{"compound": "hydroxylated monoclinic HfO2(-111) surface (2.3 terminal OH/nm², 2.3 bridging OH/nm²)", "system": "surface Hf atom (bonded to 6 O, and to O of the adsorbate; 1.6 Å below the adsorbate-free surface's top heavy atom; one of 2 alike) beside the adsorbed product of the step O-Hf(OMe)3* + H2O → O-Hf(OH)(OMe)2* + MeOH (earlier: Hf(OMe)4 monomer binds at O-H and loses OMe as MeOH), adsorbed at an areal density of 0.76/nm²", "method": "r²SCAN on r²SCAN+rVV10 geometries", "remark": "the product may have lower forms", "initial-state Bader charge of Hf (no core hole) [e]": 2.67, "QTAIM charge of Hf in the presence of the core hole, including the hole's charge [e]": 2.83}